compound; system; theory; remark; result
Si–Ge scission in SiGe by F⁻(aq) with NH4⁺(aq) (cluster model: Si(GeH3)2(OH)-GeH3); with 3 extra water molecules treated explicitly, 1 mol L⁻¹ preassembled etchant, via an associative pathway; PBE0-D3(BJ)/SMD//B3LYP-D4; "this method missed its lab check; ωB97M-V's barriers for Ge and SiGe are far above those from measured etch rates"; "effective activation Gibbs energy at 25 °C (maximum rise above the lowest preceding minimum, reactants included) 51.1 kJ mol⁻¹; log₁₀(k_TST/s⁻¹) per bond (25 °C, [preassociated etchant] = 1 M) 3.8"
F⁻-induced Y–O bond scission in the Y2O3 model cluster YCl2(H2O)-OY(OH)2(H2O) in water; microsolvated by 3 additional H2O, etchant at 1 M, associative route (new group binds the metal first), not the lowest identified; PBE0-D3(BJ)/SMD//B3LYP-D4; "this method missed its lab check; the metal has fewer neighbors than in many solids, so may react far more easily than its film; the metal may hold too few waters; ωB97M-V's barriers on metals are below measured ones; forms with a further bridge, which can be much lower, were left out"; effective activation Gibbs energy at 25 °C (maximum rise above the lowest preceding minimum, reactants included) 49.2 kJ mol⁻¹
Si–Si acid hydrolysis of SiHF2-SiH3 (silicon cluster model, aqueous, with H3O⁺); extra explicit waters: 3, etchant: 1 M, mechanism: direct (no adduct), path: alternative to the lowest found; PBE0-D3(BJ)/SMD//B3LYP-D4; "this method missed its lab check; probably too high, as the hydronium must stay beside the bond"; effective activation Gibbs energy at 25 °C (maximum rise above the lowest preceding minimum, reactants included) 151.9 kJ mol⁻¹
aqueous-phase reaction of OH⁻ and N(CH3)4⁺ with the silicon cluster model SiH2F-SiH3 that breaks the Si–Si bond; with 3 extra water molecules treated explicitly, 1 mol L⁻¹ preassembled etchant, via an associative pathway; r2SCAN-D4/SMD//B3LYP-D4; "this method missed its lab check; rough, as its top isn't a saddle"; "effective activation Gibbs energy at 25 °C (maximum rise above the lowest preceding minimum, reactants included) 28.4 kJ mol⁻¹; log₁₀(k_TST/s⁻¹) per bond (25 °C, [preassociated etchant] = 1 M) 7.8"
hydrolytic cleavage of the silicon–germanium bond of the SiGe model compound Si(OH)3-Ge(GeH3)3 by H2O in an aqueous medium; +3 explicit H2O, pure H2O, associative; ωB97M-V/C-PCM//B3LYP-D4; "this method missed its lab check; ωB97M-V's barriers for Ge and SiGe are far above those from measured etch rates"; "effective activation Gibbs energy at 25 °C (maximum rise above the lowest preceding minimum, reactants included) 68.3 kJ mol⁻¹; log10 of the per-bond transition state theory rate in s⁻¹ at 25 °C in pure H2O 0.8"
the aqueous cleavage of the Si-N bond of Si(NH2)2-NH in the ring Si(NH2)2NH(SiH2NH)3 (a cluster model of silicon nitride) by acid hydrolysis with H3O⁺; 3 further explicit waters, etchant at 1 mol/L, associative path; r2SCAN-D4/SMD//B3LYP-D4; "this method missed its lab check; probably overstates the barrier, as another protonated group would leave first; ωB97M-V's Si-N barriers are far below those from measured etch rates"; "Gibbs free energy barrier at 25 °C (largest rise from the reactants or any preceding minimum, including off-path minima) 64.1 kJ mol⁻¹; base-10 logarithm of the per-bond Eyring rate in s⁻¹ at 25 °C and an etchant concentration of 1 mol L⁻¹ 1.6"
aqueous-phase scission of the indium–phosphorus bond in In(OH)2(H2O)-PH2 (a molecular model for InP) by HF; 2 added explicit waters, c(etchant) = 1 mol/L, via initial addition of the new group to the metal; LC-ωPBE-D3(BJ)/SMD//B3LYP-D4; "this method missed its lab check; the metal has fewer neighbors than in many solids, so may react far more easily than its film; the metal may hold too few waters; ωB97M-V's barriers on metals are below measured ones"; "Gibbs free energy barrier at 25 °C (largest rise from the reactants or any preceding minimum, including off-path minima) 80.0 kJ mol⁻¹; base-10 logarithm of the per-bond Eyring rate in s⁻¹ at 25 °C and an etchant concentration of 1 mol L⁻¹ -1.2"
aqueous-phase scission of the tungsten–oxygen bond in WO2(OH)-OWO2OH (a molecular model for WO3) by the OH⁻ ion; 3 additional explicit water molecules, 1 M etchant, hydrolysis; DLPNO-CCSD(T)/CBS//B3LYP-D4 plus ωB97M-V/SMD solvation; "this method missed its lab check; the vibrations don't confirm a saddle; the metal has fewer neighbors than in many solids, so may react far more easily than its film; the metal may hold too few waters; ωB97M-V's barriers on metals are below measured ones; forms with a further bridge, which can be much lower, were left out"; "effective activation Gibbs energy at 25 °C (maximum rise above the lowest preceding minimum, reactants included) 46.9 kJ mol⁻¹; base-10 logarithm of the per-bond Eyring rate in s⁻¹ at 25 °C and an etchant concentration of 1 mol L⁻¹ 4.6"